When Sr2AgIn2 in Amm2, No. 38 is calculated with r2SCAN meta-GGA, the density of states at the Fermi energy is 0.45 per eV per atom.

We ran r2SCAN meta-GGA on Hf3CP2 in P-3m1, No. 164 and found that its density of states at the Fermi energy is 0.30 per eV per atom.

When La8CoRh2 in C2/m is calculated with r2SCAN meta-GGA, the density of states at the Fermi energy is 0.92 per eV per atom.

When Ti2CrNiIr2Al2 in P-4m2, No. 115 is calculated with r2SCAN meta-GGA, the density of states at the Fermi energy is 0.49 per eV per atom.